Simulation summary

r2SCAN, on the structure from r2SCAN+U, of the electrons alone run on monoclinic Ba3Ni2F14 (C2/m, monoclinic) finished: r2SCAN refractive index = 1.690, optical birefringence from the r2SCAN functional = 0.076